Simulation summary

formula; symmetry; theory; formation energy [eV per atom]
trigonal Zn2CaP2; #164; r2SCAN; -0.85